DFT results

Task: estimate the r2SCAN meta-GGA result for solute V atoms in tantalum nitride (P-62m, hexagonal) (element-rich limits at μi = μi(pure element) or where a vacancy formation energy reaches zero, other compounds neglected) (remark: not checked against measurements; may not be converged with the cell's size; this route is in doubt).
Answer: equilibrium activation energy for diffusion by the interstitial mechanism, relative to its most stable site (Ta-rich limit) 8.67 eV and equilibrium activation energy for diffusion by the interstitial mechanism, relative to its most stable site (N-rich limit) 11.37 eV

Task: estimate the LAK on r2SCAN geometries result for an O atom (bonded to 1 In, 1 Ga and 1 Zn; 2.89 Å from the defect) at an O vacancy holding two H (charge +2; as one H on metal and a hydroxyl; the missing O was bonded to 1 In and 2 Zn; nearest metals Zn at 1.9 Å, Zn at 2.0 Å, In at 2.1 Å, In at 3.3 Å and Ga at 3.4 Å) in amorphous In-Ga-Zn oxide (In:Ga:Zn = 3:1:2) (remark: such values missed their lab check; a learned potential made the glass; the sign means little, as η is near 1).
Answer: ¹⁷O NMR quadrupolar coupling parameter C_Q -3.83 MHz

Task: estimate the HSE06 hybrid DFT result for silicon-site hafnium next to silicon-site hafnium in alpha-quartz silica (P3_221, trigonal) (charge -1, spin 1/2, about C1 symmetry, nucleus: Hf with 4 O at 1.93 to 1.96 Å, part of the defect, 3.04 Å from the atom with the most spin) (remark: hardly checked against measurements for such a metal; the orbital term is left out, and may be large; the isotropic part lacks core polarization).
Answer: hafnium-177 hyperfine interaction tensor eigenvalue closest to zero 158 MHz, ¹⁷⁷Hf HFC principal value Aii (second largest in magnitude) 166 MHz and ¹⁷⁷Hf principal hyperfine coupling constant (largest in magnitude) 209 MHz

Task: estimate the HSE06 hybrid DFT result for carbon-site phosphorus next to silicon-site scandium in 4H-silicon carbide (P6_3mc, hexagonal) (4H polytype, charge +1, spin 1/2, on the quasi-cubic site of C and the quasi-cubic site of Si, about Cs symmetry, nucleus: P with 3 Si at 2.14 to 2.16 Å and 1 Sc at 2.43 Å, part of the defect, 3.32 Å from the atom with the most spin).
Answer: ∫(ρ↑ − ρ↓) dV over the atom's Voronoi cell 0.006 electrons, local p-channel spin population (PAW-sphere projection) 0.003 electrons and d-projected spin magnetization within the atom's PAW sphere 0.001 electrons

Q: What does HSE06 hybrid DFT give for Mg on In's site next to Zr on In's site in bixbyite In2O3 (Ia-3) (charge +1, spin 1/2, on the In site with 6 O at a mean 2.18 Å and the In site with 6 O at a mean 2.19 Å, about C1 symmetry, nucleus: Zr with 6 O at 2.05 to 2.20 Å, part of the defect, 4.98 Å from the atom with the most spin) (remark: the isotropic part is numerically unsure by about 3 MHz; the isotropic part lacks core polarization)?
A: The ⁹¹Zr isotropic hyperfine coupling constant is -0.11 MHz.

Q: What does HSE06 hybrid DFT give for aluminum-site calcium next to aluminum-site zinc in α-alumina (charge -1, spin 1/2, about C1 symmetry, nucleus: Al with 6 O at 1.82 to 1.97 Å, 1.97 Å from the atom with the most spin)?
A: The ²⁷Al nuclear quadrupole coupling constant (NQCC) is 3.53 MHz, the η is 0.42, the ∫(ρ↑ − ρ↓) dV over the atom's Voronoi cell is -0.008 electrons, the integrated s spin density inside the atomic PAW sphere is -0.002 electrons, the local p-channel spin population (PAW-sphere projection) is -0.004 electrons and the d-projected spin magnetization within the atom's PAW sphere is -0.002 electrons.

Q: What does HSE06 hybrid DFT give for oxygen-site fluorine next to hafnium-site indium in monoclinic hafnium oxide (P2_1/c, monoclinic) (lowest-energy configuration for each charge state) (remark: not checked against measurements)?
A: The minimum principal component of the elastic dipole tensor, charge state -2, Fermi level at the valence band maximum (positive for expansion) is 6.8 eV, the middle principal elastic dipole moment at charge -2, Fermi level at VBM (sign convention: positive expands the crystal) is 9.0 eV and the P1 in the -2 charge state for EF = Ev (elastic dipole principal values ordered P1 ≥ P2 ≥ P3, positive for dilatation of the crystal) is 11.9 eV.

Q: What does rev-vdW-DF2 give for cyclo[CCCHCHCH] on the Al-terminated (110) surface of D0₂₃ ZrAl3?
A: The sum of net atomic Bader charges over the adsorbate is -2.32 e, the adsorption-induced work function shift Δφ for a surface area of 1.47 nm² per adsorbate is -0.15 eV and the highest harmonic wavenumber of the adsorbate is 3114 cm-1.

Q: What does optB88-vdW on rev-vdW-DF2 geometries give for an ordered monolayer of the carboxylic acid C13H23F3O2 (R-COOH → RCOO* + ½ H2, R = 12,12,12-trifluorododecyl) on clean W(110) (3.54 molecules/nm², 1 per cell) (remark: this kind of calculation missed its lab check; such changes were mostly too negative; noisy by about 0.05 eV; a carboxylate has bent over, and binds through its carbon too)?
A: The ΔWF upon coating is -0.16 eV.

Q: What does LAK on r2SCAN geometries give for a Zn atom (neighbours O at 1.99, 2.00 and 2.02 Å; H at 1.67 Å; nearest metal Zn at 3.02 Å; 1.67 Å from the defect) at interstitial H (charge -1; as H on metal; nearest metals Zn at 1.7 Å, In at 2.0 Å, Zn at 2.5 Å, In at 3.1 Å and In at 3.3 Å) in a-InZnO (In:Zn = 2:1) (remark: such values missed their lab check; a learned potential made the glass; usually not the lowest form at this charge; includes a lasting rearrangement of the glass)?
A: The electric quadrupole interaction constant C_Q(⁶⁷Zn) is -15.9 MHz and the quadrupole asymmetry parameter η is 0.82.

Task: estimate the r2SCAN + transition-state theory result for fluorine interstitial (F_i) in amorphous Ga-Zn oxide with Ga:Zn = 2:1 (site-averaged value) (remark: a learned potential made the glass; not checked against measurements; a lower hop is often missed; one hop doesn't show how mobile it is; leaves out hops that are too fast for the theory, which lowers the mean).
Answer: lg of the lowest-barrier F migration-hop rate in s⁻¹, charge -1, at 100 °C 2.7, lg of the lowest-barrier F migration-hop rate in s⁻¹, charge -1, at 250 °C 5.5 and lg of the lowest-barrier F migration-hop rate in s⁻¹, charge -1, at 400 °C 7.1

Task: estimate the rev-vdW-DF2 result for atomic I adsorbed on Ni/Si-terminated NiSi(111) precovered with 1.3 iPr-amd per nm² (1.54 nm² cell, iPr-amd: N,N'-diisopropylacetamidinate) (remark: this method missed its lab check on clean surfaces; the layer rearranges into a higher form than its reference, and a lower one may exist; the clean surface's cell may differ in width).
Answer: weakening of adsorption relative to the clean surface (positive if weaker) 0.20 eV

Task: estimate the rev-vdW-DF2 result for O transfer to the surface (MoO2Cl2* → MoOCl2* + O*) on the Si-terminated Mo3Si(110) slab with a preadsorbed Cl layer of 7.4 atoms nm⁻² (simulation cell of 1.35 nm² in the surface plane) (remark: this method missed its lab check on clean surfaces' barriers; the layer rearranges into a higher form than its reference, and a lower one may exist).
Answer: energy barrier for the surface reaction from the adsorbed initial state 0.40 eV and difference in gas-referenced transition-state energy between the covered and clean surfaces (covered − clean) 1.63 eV

Q: What does r2SCAN meta-GGA give for an ordered alloy with B on 1 of 8 N sites in TiN (Fm-3m) (neutral Ti8N7B cell of symmetry Fm-3m, in tension along [100], other stresses relaxed)?
A: The Ti-N bond length (most elongated bond of this type) under a tensile strain of 0% is 2.127 Å, the Ti-N bond length (most elongated bond of this type) under a tensile strain of 1% is 2.155 Å, the Ti-N bond length (most elongated bond of this type) under a tensile strain of 2.5% is 2.199 Å, the Ti-N bond length (most elongated bond of this type) under a tensile strain of 5% is 2.278 Å, the Ti-N bond length (most elongated bond of this type) under a tensile strain of 7.5% is 2.360 Å and the Ti-N bond length (most elongated bond of this type) under a tensile strain of 10% is 2.457 Å.

Q: What does PBEsol on HSE06 geometries give for titanium-site osmium in rutile (titanium dioxide) (charge -1, spin 1/2, about C2h symmetry, nucleus: O with 3 Ti at 1.92 to 2.03 Å, 4.09 Å from the atom with the most spin, mean of 4 alike)?
A: The ¹⁷O hyperfine coupling (Axx + Ayy + Azz)/3 is -0.22 MHz, the ¹⁷O anisotropic HFCC A_aniso (A∥ = A_iso + 2A_aniso) is -0.28 MHz and the ∫(ρ↑ − ρ↓) dV over the atom's Voronoi cell is 0.001 electrons.

Q: What does DD-r2SCAN give for oxygen-site selenium in monoclinic gallium oxide (O sublattice position coordinated by 4 Ga atoms, mean separation 2.01 Å, total spin magnetization 1 μB (charge state +5), 0 μB (charge state +4)) (remark: it has rearranged away from the named sites; one charge is never the lowest (negative U); an unsure charge correction)?
A: The (4+/5+) defect level above the top of the valence band is 1.20 eV and the (4+/5+) defect level below the bottom of the conduction band is 4.34 eV.

Q: What does RPBE give for a 3-atom Mn cluster on Rh(111) (lowest form found, unreacted with the surface) (remark: the same calculation in r2SCAN+rVV10 missed its lab check)?
A: The Eb/n relative to isolated adatoms (positive = attractive) is 0.14 eV, the dissociation energy for loss of one atom as an isolated adatom is 0.31 eV and the Eb/n relative to isolated gas-phase atoms (positive = bound) is 3.20 eV.

Task: estimate the r2SCAN molecular dynamics result for the recoil ejection of Ge from the surface of bare germanium (100) with p(2×2) dimer buckling (11.08 eV recoil of the topmost Ge atom (3 Ge-Ge bonds to the surface) at 50° to the outward normal, random open azimuth, 1.28 nm² supercell, 0 K, one trajectory).
Answer: mag. moment on the Ge (atomic spheres, 158.71 fs) 0.67 μB and mag. moment on the Ge (atomic spheres, 201.64 fs) 0.72 μB

Task: estimate the HSE06-D3(BJ)//r2SCAN+rVV10 result for the ligand transfer F* + SOCl2 → Cl* + SOFCl, which hands Cl to a top Zr atom (originally bonded to 5 F and 3 O) on F-covered monoclinic ZrO2(-111), 18.0 F atoms/nm² (lateral cell area of 1.33 nm²) (remark: not checked against measurements; other bonds change too; the ligand ends on another atom; the starting site has a lower form; the surface is metastable, as it has a lower form).
Answer: reaction energy at infinite separation of both reactants and products 0.19 eV

Task: estimate the r2SCAN meta-GGA result for a nitrogen-on-boron antisite next to boron-site silicon in h-boron nitride (P6_3/mmc, hexagonal) (at the measured lattice, charge +1, atom: B with 3 N at 1.42 to 1.54 Å, 2.7 Å from the defect).
Answer: ground-state Bader charge of B 2.21 e and change in B Bader charge relative to the perfect crystal -0.01 e

Q: What does HSE06 hybrid DFT give for the arsenic-vacancy–fluorine complex near the interface of Al2O3-capped cation-terminated In0.5Ga0.5As(001) (4.9 Å into the In0.5Ga0.5As from interface 1, its upper cation-terminated (001) face against Al2O3) (remark: one site in one model)?
A: The total spin magnetic moment (q = 0) is 0.00 μB, the shortest interatomic distance from the F atom to a bonded neighbour, Ga, charge state 0 is 1.844 Å and the net atomic charge on the F atom from IAO population analysis, charge state 0 is -0.54 e.

Task: estimate the r2SCAN+rVV10 with HSE06 band edges result for Cr on As's site in monoclinic As2Se3 (P21/c) (on the 4e site with 3 Se neighbours at a mean 2.42 Å) (remark: a further charge may be stable; this method missed its lab check).
Answer: highest stable defect charge state 1 e and lowest thermodynamically stable charge state -1 e

Task: estimate the PBE0-D3(BJ) on r2SCAN+rVV10 geometries result for the reaction Si-N + HBr → Si-Br + H-N of one molecule with one Si-N bond in amorphous Si4O5N2 (at one 1.62 Å bond picked for a low transition state, with the attacked Si bonded to 4 N, and the leaving N to 2 Si at an angle of 142° to the bond) (remark: not checked against measurements; a learned potential made the glass).
Answer: energy of the pre-reaction complex relative to the gas-phase molecule and the bare glass -0.46 eV

Q: What does RPBE give for an ordered substitutional alloy with In occupying 1/16 of the Ru sites in ruthenium (P6_3/mmc, hexagonal) (neutral Ru15In supercell, space group P-6m2, uniaxial tension along [0001], all other stress components relaxed)?
A: The true stress at 1% tensile strain is 4.07 GPa, the true stress at 2.5% tensile strain is 9.66 GPa, the true stress at 5% tensile strain is 17.7 GPa, the true stress at 7.5% tensile strain is 23.4 GPa, the true stress at 10% tensile strain is 26.1 GPa and the true stress at 12.5% tensile strain is 26.8 GPa.

Task: estimate the RPBE//rev-vdW-DF2 result for the reaction H2O* → OH* + H* on Mo(110) precovered with 8.9 Cl per nm² (1.12 nm² cell) (remark: not checked against measurements; the layer rearranges into a higher form than its reference, and a lower one may exist).
Answer: reaction energy with each species adsorbed separately 0.00 eV

Q: What does RPBE on r2SCAN geometries give for vacancy-mediated migration of cobalt in dinickel silicide (Pnma, orthorhombic) (substitutional on the Ni site, paired with a Ni vacancy, b < a < c setting) (remark: not checked against measurements; activation energies built on it missed their lab check)?
A: The energy barrier for migration parallel to [010] is 1.17 eV, the in-plane (100) migration barrier, upper bound is 1.57 eV, the upper-bound activation energy for migration in three dimensions is 1.67 eV and the maximum saddle-point energy of the dopant-moving jumps, with the lowest dopant–vacancy pair as zero is 1.17 eV.

Task: estimate the HSE06 hybrid DFT result for W_Zn with added H near the a-HfO2/a-InGaZn4O7 interface (d_int = 2.7 Å (in a-InGaZn4O7, from interface #1)) (remark: one site in one model; one charge is only metastable; the glass itself may hold the carrier; includes a wider rearrangement of the stack; not checked against measurements).
Answer: (+3/+2) charge transition level above the a-InGaZn4O7 VBM 2.54 eV

Task: estimate the r2SCAN+rVV10 result for OH adsorbed on fluorinated hexagonal La2O3(0001), with 15.0 F per nm² (coverage 0.83 per nm², intact) (remark: not checked against measurements; one of several forms of this termination; the surface is metastable, as it has a lower form; a bond of the surface opens).
Answer: E_ads (negative for stable adsorption) -1.64 eV

Q: What does ωB97M-V/SMD//B3LYP-D4 give for the titanium silicate model compound SiF3-OTi(OH)3 undergoing Si–O cleavage by HF combined with H3O⁺ in aqueous medium (3 additional explicit water molecules, 1 M preassociated etchant, associative pathway) (remark: this method missed its lab check; includes the metal's uptake of water; the metal may hold too few waters; forms with a further bridge, which can be much lower, were left out)?
A: The ΔEel(separated reactants → reactant complex) is -101.9 kJ mol⁻¹, the electronic energy of the first saddle point (Si–F bond making with 2 H transfers) relative to the separated-reactant asymptote is -80.0 kJ mol⁻¹, the relative electronic energy of the first intermediate (adduct, separated reactants = 0) is -131.6 kJ mol⁻¹, the second-transition-state electronic energy ΔE measured from the isolated reactants (Si–O bond making) is -117.1 kJ mol⁻¹, the ΔE_elec of INT2 (adduct) vs. separated reactants is -136.7 kJ mol⁻¹ and the electronic energy of TS3 (Si–O bond cleavage and H transfer) relative to separated reactants is -100.2 kJ mol⁻¹.

Task: estimate the r2SCAN meta-GGA result for oxygen-vacancy-assisted migration of oxygen-site fluorine in cubic yttrium oxide (Ia-3, cubic) (path: the lowest for long-range travel, charge +3) (remark: the pair may not be bound; a rival form or path lies close; not checked against measurements).
Answer: diffusion barrier at -1.5% volume change under isotropic (hydrostatic) strain 1.158 eV, diffusion barrier at +1.5% volume change under isotropic (hydrostatic) strain 1.076 eV, migration energy at -2% biaxial strain in the (001) plane for the most favorable orientation 1.049 eV, migration energy at +2% biaxial strain in the (001) plane for the most favorable orientation 0.898 eV, activation energy for migration in the most favorable orientation, uniaxially stressed along [110] to -1% strain 1.130 eV and activation energy for migration in the most favorable orientation, uniaxially stressed along [110] to +1% strain 1.084 eV

Q: What does r2SCAN meta-GGA give for antipolar orthorhombic (Pbca) Hf0.5Zr0.5O2 with Ca on 6.25% of the cation sites and compensating vacancies on 3.12% of the O sites (clamped to the polar phase's (001) plane at +2% biaxial strain, in its own lowest orientation, one quasi-random Hf15Zr15Ca2O62 cell) (remark: not checked against measurements)?
A: The shortest lattice parameter of the pseudocubic cell is 4.965 Å, the intermediate pseudocubic lattice parameter is 5.158 Å and the longest pseudocubic lattice constant is 5.378 Å.

Q: What does r2SCAN on HSE06 geometries give for oxygen-site fluorine next to hafnium-site gallium in HZO (Pc, monoclinic) (ferroelectric orthorhombic phase with alternating (001) planes of Hf and Zr, q = -1, S = 1/2, at the O site neighboring 2 Hf and 1 Zr at 2.11 Å on average, near-C1 symmetry) (remark: this charge is never the stable one)?
A: The sum of F atomic spin populations is 0.04 electrons, the sum of Ga atomic spin populations is 0.49 electrons, the sum of Hf atomic spin populations is 0.03 electrons, the sum of O atomic spin populations is 0.35 electrons and the sum of Zr atomic spin populations is 0.09 electrons.